compound	space group	theory	result
Ir2Sc6O	P2_1/c	DFT-r2SCAN	nearest neighbours (Sc–O) 2.19 Å; nearest neighbours (Sc–Ir) 2.60 Å
Al5Ga4	Cmmm	DFT-r2SCAN	nearest neighbours (Ga–Al) 2.74 Å; nearest neighbours (Al–Al) 2.80 Å
Cs2VCl5F	I4mm	r2SCAN+U+rVV10	nearest neighbours (V–F) 1.77 Å; nearest neighbours (V–Cl) 2.30 Å; nearest neighbours (Cs–Cl) 3.54 Å
C7H3NF2	P-1	r2SCAN+rVV10	nearest neighbours (C–H) 1.08 Å; nearest neighbours (C–N) 1.16 Å; nearest neighbours (C–F) 1.34 Å; nearest neighbours (C–C) 1.38 Å
CuAsCl	R-3m	r2SCAN+rVV10	nearest neighbours (Cu–As) 2.29 Å; nearest neighbours (Cu–Cl) 2.30 Å
Ga5MnSc6	Immm	DFT-r2SCAN	nearest neighbours (Sc–Ga) 2.81 Å; nearest neighbours (Sc–Mn) 2.91 Å
MgCs6Br8	Fm-3m	r2SCAN+rVV10	nearest neighbours (Mg–Br) 2.75 Å; nearest neighbours (Cs–Br) 3.53 Å
C7H9NO3	P21/c	r2SCAN+rVV10	nearest neighbours (H–O) 1.01 Å; nearest neighbours (H–N) 1.02 Å; nearest neighbours (C–H) 1.08 Å; nearest neighbours (C–O) 1.25 Å; nearest neighbours (C–C) 1.38 Å